DFT results

YCrMoN4 (P-1) was studied in DFT-r2SCAN, where its crystallographic density Dx equals 5.05 g/cc, its formation energy ΔEcp relative to the most competing phases equals 137 meV/atom and its cohesive energy equals 5.53 eV atom⁻¹.

Within DFT-r2SCAN, TlPr2MnTe5 (Pbam) is found to have a crystallographic density Dx of 6.50 g/cc, a formation energy ΔEcp relative to the most competing phases of 62 meV/atom and a D(EF) of 0.07 per eV per atom.

CuAu5Se3 (P21/m) was studied in r2SCAN+rVV10, where its crystallographic density Dx equals 11.50 g/cc, its formation energy ΔEcp relative to the most competing phases equals 40 meV/atom, its cohesive energy equals 3.52 eV atom⁻¹ and its D(EF) equals 0.15 per eV per atom.

Within r2SCAN+rVV10, Ta3SiBi2 (P1) (nonmagnetic calculation) is found to have a crystallographic density Dx of 11.84 g/cc, a cohesive energy of 6.05 eV atom⁻¹ and a D(EF) of 0.481 per eV per atom.

Within DFT (LDA), LiPtSb (P63/mmc) is found to have a crystallographic density Dx of 10.57 g/cc, a formation energy ΔEcp relative to the most competing phases of 35 meV/atom and a D(EF) of 0.31 per eV per atom.

Within DFT-r2SCAN, AlHfVO6 (Pna21) (nonmagnetic calculation) is found to have a crystallographic density Dx of 6.62 g/cc and a cohesive energy of 6.65 eV atom⁻¹.

LaNbO (P21/m) was studied in DFT-r2SCAN, where its crystallographic density Dx equals 7.75 g/cc, its formation energy ΔEcp relative to the most competing phases equals 82 meV/atom, its cohesive energy equals 6.36 eV atom⁻¹ and its D(EF) equals 0.70 per eV per atom.

TmVO3 (Pnma) was studied in r2SCAN+U, where its crystallographic density Dx equals 8.17 g/cc and its formation energy ΔEcp relative to the most competing phases equals -33 meV/atom.

FeCrTe5 (Pnnm) was studied in r2SCAN+rVV10, where its crystallographic density Dx equals 6.68 g/cc, its formation energy ΔEcp relative to the most competing phases equals 51 meV/atom, its cohesive energy equals 3.18 eV atom⁻¹ and its D(EF) equals 0.45 per eV per atom.

SrLa2O4 (I4/mmm) was studied in DFT-r2SCAN, where its crystallographic density Dx equals 5.53 g/cc, its formation energy ΔEcp relative to the most competing phases equals 508 meV/atom and its cohesive energy equals 5.98 eV atom⁻¹.

AsTeCl (Pnma) was studied in r2SCAN+rVV10, where its crystallographic density Dx equals 4.91 g/cc, its formation energy ΔEcp relative to the most competing phases equals 23 meV/atom and its cohesive energy equals 2.68 eV atom⁻¹.

Within DFT-r2SCAN, Sr3Al5P (P-62m) is found to have a crystallographic density Dx of 3.17 g/cc, a formation energy ΔEcp relative to the most competing phases of 302 meV/atom, a cohesive energy of 3.21 eV atom⁻¹ and a D(EF) of 0.35 per eV per atom.

Within DFT-r2SCAN, MnAs (Fm-3m) is found to have a crystallographic density Dx of 6.04 g/cc, a formation energy ΔEcp relative to the most competing phases of 49 meV/atom, a cohesive energy of 3.45 eV atom⁻¹ and a D(EF) of 0.30 per eV per atom. In the lab, MnAs (phase not stated) shows a density of 6.18 g/cm³ (hexagonal).

Within DFT-r2SCAN, NaF (P63/mmc) is found to have a crystallographic density Dx of 2.38 g/cc and a cohesive energy of 3.87 eV atom⁻¹. Measurements on NaF (Fm-3m) find a cohesive energy of 181.8 kcal/mol. Measurements on NaF (cubic, Fm-3m) find a density of 2.79 g/cm³ (single crystal, 298 K).

Within DFT-r2SCAN, V2Mo5N8 (P31m) is found to have a crystallographic density Dx of 7.76 g/cc, a formation energy ΔEcp relative to the most competing phases of 9 meV/atom, a cohesive energy of 5.84 eV atom⁻¹ and a D(EF) of 0.12 per eV per atom.

Within r2SCAN+rVV10, ZrAsF (P4/nmm) is found to have a crystallographic density Dx of 5.22 g/cc, a formation energy ΔEcp relative to the most competing phases of 286 meV/atom, a cohesive energy of 5.43 eV atom⁻¹ and a D(EF) of 0.05 per eV per atom.